Crystal & Symmetry & System & Method & Remark & Result \\
\hline
Ra2B5O9I & Pnn2 & F on O's site, site 4c at 0.06 0.28 0.42, in the growth that favours it most & r²SCAN with HSE06 band edges & - & formation energy with Fermi level at valence band top (charge +1) -1.03 eV; formation energy with Fermi level at valence band top (charge -1) 8.73 eV \\
Ruddlesden-Popper Sr$_{2}$TiO$_{4}$ & I4/mmm & V$_{\mathrm{Sr}}$ defect & r²SCAN with HSE06 band edges & - & unpaired electrons (charge +3) 1; unpaired electrons (charge +2) 0.00; unpaired electrons (charge +1) 1; unpaired electrons (charge 0) 0.00; unpaired electrons (charge -2) 0.00 \\
Pt-Zr-In compound Pt$_{2}$ZrIn & Fm$\bar{3}$m & (100) face, terminated by half a plane of Pt over ZrIn & r2SCAN meta-GGA & - & work function 4.52 eV \\
indium bromide InBr$_{3}$ & R$\bar{3}$ & Cu$_{\mathrm{i}}$ defect & r²SCAN+rVV10 with HSE06 band edges & further charges may be stable & transition level above valence band (+2/+1) 0.90 eV; transition level below conduction band (+2/+1) 2.90 eV \\
gallium aluminum nitride GaAl$_{7}$N$_{8}$ & Cm & Si$_{\mathrm{Al}}$ defect, site 4b at 0.25 0.25 0.5 & DD-RSH-CAM & further charges may be stable & transition level above valence band (+1/0) 5.99 eV; transition level below conduction band (+1/0) 0.06 eV \\
Lu-Ag-Pb compound LuAgPb & P$\bar{6}$2m & (10$\bar{1}$0) face, terminated by half a plane of LuAgPb over Ag & r2SCAN meta-GGA & - & work function 3.78 eV \\
sapphire (Al$_{2}$O$_{3}$) & - & N$_{\mathrm{O}}$–Mg$_{\mathrm{Al}}$ complex & HSE06 hybrid DFT & Mg_Al–N_O(-2) is lower with its parts further apart & binding energy (positive if they attract) (Mg_Al(-1) + N_O(-1) → Mg_Al–N_O(-2)) -1.01 eV \\
copper indium zirconium selenide CuInZrSe$_{3}$ & Cmcm & Cu$_{\mathrm{In}}$ defect, in the growth that favours it most & r²SCAN with HSE06 band edges & - & formation energy with Fermi level at valence band top (charge 0) 0.26 eV \\